[r²SCAN+rVV10//rev-vdW-DF2] the reaction MoCl5* + Si* → MoCl4* + SiCl* on Si-terminated tetragonal MoSi2(112) precovered with 16.9 Si per nm², 1.24 nm² cell (remark: the same calculation in rev-vdW-DF2 missed its lab check on clean surfaces' barriers; the layer has a lower arrangement that the search missed; the surface itself rearranges; the layer rearranges into a lower form than its reference): transition-state energy relative to that on the clean surface, both referenced to the gas phase = 0.25 eV
[r²SCAN + transition-state theory] hydrogen interstitial (H_i) in amorphous Ga2O3, S7 (180-atom structural model) (remark: a learned potential made the glass; the activation energy is too high, to judge by measurements): common logarithm of the defect's diffusion coefficient in cm² s⁻¹, charge state +1, 100 °C = -17.0, common logarithm of the defect's diffusion coefficient in cm² s⁻¹, charge state +1, 200 °C = -13.9, common logarithm of the defect's diffusion coefficient in cm² s⁻¹, charge state +1, 300 °C = -11.9, common logarithm of the defect's diffusion coefficient in cm² s⁻¹, charge state +1, 400 °C = -10.4
[r²SCAN on HSE06 geometries] monoclinic hafnium oxide (P21/c, #14), Ru_i, charge +2, spin 1, about Ci symmetry, nucleus: Ru with 4 O at 2.00 Å and 2 Hf at 2.56 to 2.57 Å, part of the defect and with the most spin (remark: transition-metal guests' couplings missed their lab check; the ground state is unsure; the orbital term is left out, and may be large): isotropic HFCC of ¹⁰¹Ru = -28.8 MHz, ¹⁰¹Ru uniaxial hyperfine parameter (A∥ − A_iso)/2 = 14.0 MHz
[harmonic transition-state theory on RPBE//rev-vdW-DF2] the reaction SiH2F* → SiHF* + H* on Ni-terminated δ-Ni2Si(100) (axes b < a < c): log10 of the forward rate coefficient in s⁻¹ at 200 °C = 10.7, log10 of the forward rate coefficient in s⁻¹ at 300 °C = 11.2, log10 of the forward rate coefficient in s⁻¹ at 400 °C = 11.6, log10 of the site-normalized backward rate constant in s⁻¹ at unit coverages, 300 °C = 12.9
[DFT-r2SCAN] low-density a-InGaZnO4 (ρ = 4.75 g/cm³), Zn atom (bonded to 4 O; 2.90 Å from the defect) at interstitial H (charge +1; as a hydroxyl; nearest metals Zn at 2.4 Å, In at 2.5 Å, Zn at 2.8 Å, Zn at 2.9 Å and Ga at 3.2 Å) (remark: not checked against measurements; a learned potential made the glass; includes a lasting rearrangement of the glass; without the cell's charged background, about 0.2 eV higher per unit of positive charge; with the core hole its sign may differ): Zn 1s XPS binding energy shift (initial-state approximation) referenced to the mean of all Zn sites in the defect-free film = -0.34 eV, change in the atom's initial-state Zn 1s binding energy on introducing the defect = -0.14 eV
[PBE0-D3(BJ)//ωB97X-D3(BJ)] Cl⁺ fragment ion production via e⁻ + PCl5 → PCl4 + Cl⁺ + 2e⁻ in the gas phase (remark: not checked against measurements): thermodynamic energy threshold E_thr at 0 K = 15.26 eV
[CCSD(T)//ωB97X-D3(BJ)] the gas-phase dissociative ionization e⁻ + Ru(CO)2(PH3) → Ru(CO)2⁺ + PH3 + 2 e⁻ (remark: not checked against measurements): thermodynamic energy threshold E_thr at 0 K = 9.06 eV
[r²SCAN+rVV10] a free-standing (101) film of 8 cation layers cut from polar orthorhombic (Pca21) ZrO2, polar axis c, with 3 NH3 taken up on each face per 37 Å² cell (remark: not checked against measurements; it may have no barrier to the lower form; sensitive to the arrangement of H; only metastable; the k-mesh can miss a band edge): bulk-referenced electron affinity (positive polarization face) = -0.19 eV, electron affinity of the P− face measured from the bulk E_C = 1.68 eV
[ωB97M-V//r²SCAN+rVV10] AlCl3 adsorbate on non-crystalline SiO2 with an areal density of 4.1 Si-CH3 groups per nm², adsorbed as the whole molecule, 0.69 per square nanometre (remark: not checked against measurements; one small patch, and a learned potential made the glass): E(adsorbate/surface) − E(surface) − ½E(Al2Cl6) = -0.69 eV
[HISS] N on O's site in amorphous In-Ga-Zn oxide (In:Ga:Zn = 2:1:1), at an O site originally bonded to Zn at 1.97 Å, In at 2.16 Å, In at 2.18 Å, In at 2.26 Å (remark: a learned potential made the glass; not checked against measurements, and a related check on crystals missed; a single hole may be bound too weakly; one site in one model): trap depth E_c − E_t (0/1+) = 1.45 eV, trap depth E_c − E_t (1-/0) = 1.23 eV, trap level E_t − E_v (0/1+) = 1.91 eV, trap level E_t − E_v (1-/0) = 2.13 eV
[rev-vdW-DF2] CHCCHCHC adsorbed on N-terminated ε-TaN(10-11): shortest C-Ta distance (adsorbate C, surface Ta) = 2.13 Å, longest C-C bond length in the adsorbate = 1.46 Å, maximum C-H bond length within the adsorbate = 1.11 Å
[r²SCAN+rVV10] 180° (100) domain wall of tetragonal BaTiO3, both lattice directions normal to the polar axis strained by -1.5%: mean Ti bond length inside a domain = 2.001 Å, mean Ba bond length inside a domain = 2.825 Å, d_mean(Ti) at the domain wall = 2.001 Å, d_mean(Ba) at the domain wall = 2.824 Å, average bond distance around Ba in the transition state of domain-wall migration = 2.823 Å, average bond distance around Ti in the transition state of domain-wall migration = 1.993 Å
[ωB97M-V//ωB97X-D3(BJ)] gaseous NbF4(AsH3), name: (arsine)tetrafluoroniobium (remark: not checked against measurements): adiabatic ionization energy = 7.44 eV
[B2GP-PLYP-D3(BJ)//ωB97X-D3(BJ)] gaseous HfCp(OMe)3, name: (cyclopentadienyl)trimethoxohafnium (remark: not checked against measurements; the ion is at best metastable): electron affinity (adiabatic) = -0.89 eV, VDE of the anion = 0.68 eV
[PW6B95-D3(BJ)//ωB97X-D3(BJ)] gas-phase protolysis Ru(C2H5)Cp(CO)2 + HI → RuCpI(CO)2 + C2H6 (remark: the same calculation in ωB97M-V missed its lab check on activation energies): enthalpy of activation at 298 K (singlet pathway, from separated reactants) = 59.0 kJ mol⁻¹
[RPBE on r²SCAN+rVV10 geometries] one molybdenum atom on an unsupported, defect-free monolayer of InSe (remark: the same calculation in r2SCAN+rVV10 missed its lab check): E_sheet + E_free atom − E_sheet+atom at the most stable site = 2.25 eV